r2SCAN meta-GGA gives HfTiTa4 (space group F-43m, No. 216) (keeping the HfZrTa4 lattice) a mean density of states in a window of roughly ±0.2 eV centred on E_F of 2.417 states/eV per atom, a ħω_p (directional average) of 3.998 eV and a direction-averaged ρλ of 7.236 10⁻¹⁶ Ω m². AM05 predicts that Ti2MoRu (space group Fm-3m, No. 225) has a mean density of states in a window of roughly ±0.2 eV centred on E_F of 0.944 states/eV per atom and a ⟨v_F⟩ of 4.851 10⁵ m/s. vdW-DF2 predicts that V2O (space group P-3m1, No. 164) has a mean density of states in a window of roughly ±0.2 eV centred on E_F of 0.812 states/eV per atom and a ⟨v_F⟩ of 2.259 10⁵ m/s. PBEsol+U gives Y2CuZnP2O2 (space group P-4m2, No. 115) a mean density of states in a window of roughly ±0.2 eV centred on E_F of 0.230 states/eV per atom. vdW-DF-cx predicts that ZrV (space group P4/nmm, No. 129) has a mean density of states in a window of roughly ±0.2 eV centred on E_F of 1.162 states/eV per atom and a ⟨v_F⟩ of 2.902 10⁵ m/s. DFT-LDA gives Mg2RuPtCu4 (space group I4/mmm, No. 139) a mean density of states in a window of roughly ±0.2 eV centred on E_F of 0.568 states/eV per atom and a largest local magnetic moment (spin contribution) of 0.000 μ_B. r2SCAN meta-GGA predicts that V4InSiC2 (space group P-6m2, No. 187) (keeping the V4InGaC2 lattice) has a mean density of states in a window of roughly ±0.2 eV centred on E_F of 0.607 states/eV per atom. DFT-LDA gives TiAgCu2 (space group Fm-3m, No. 225) a mean density of states in a window of roughly ±0.2 eV centred on E_F of 0.732 states/eV per atom and a ⟨v_F⟩ of 3.457 10⁵ m/s. DFT (PBEsol) gives Mo3Rh (space group Fm-3m, No. 225) a mean density of states in a window of roughly ±0.2 eV centred on E_F of 1.858 states/eV per atom, a ⟨v_F⟩ of 2.505 10⁵ m/s, a ħω_p (directional average) of 5.634 eV and a direction-averaged ρλ of 5.051 10⁻¹⁶ Ω m². WC gives HfRhCuSi2 (space group I-4m2, No. 119) a mean density of states in a window of roughly ±0.2 eV centred on E_F of 0.452 states/eV per atom. r2SCAN+SOC predicts that Al4N3P (space group P3m1, No. 156) (P = 3 GPa) has a mean density of states in a window of roughly ±0.2 eV centred on E_F of 0.035 states/eV per atom. rSCAN predicts that Au2ZnGeTe4 (space group I-42m, No. 121) has a mean density of states in a window of roughly ±0.2 eV centred on E_F of 0.144 states/eV per atom. r2SCAN+SOC gives NbZn2Ag (space group P4/mmm, No. 123) (keeping the NbAu2Ag lattice) a mean density of states in a window of roughly ±0.2 eV centred on E_F of 0.421 states/eV per atom and a ⟨v_F⟩ of 5.872 10⁵ m/s. WC gives Pt3Cd2Cu (space group P-3m1) a mean density of states in a window of roughly ±0.2 eV centred on E_F of 0.544 states/eV per atom. DFT-LDA gives Rh7Al (space group Fm-3m, No. 225) a mean density of states in a window of roughly ±0.2 eV centred on E_F of 0.987 states/eV per atom. WC gives D03 Fe3Al a mean density of states in a window of roughly ±0.2 eV centred on E_F of 0.960 states/eV per atom, a ⟨v_F⟩ of 2.414 10⁵ m/s, a spin polarisation in the vicinity of the Fermi level of -49.49 % and a largest local magnetic moment (spin contribution) of 2.414 μ_B. Experiment gives it an ordered moment of 1.46 μB (D03, for Fe, 298 K, A site, neutron diffraction).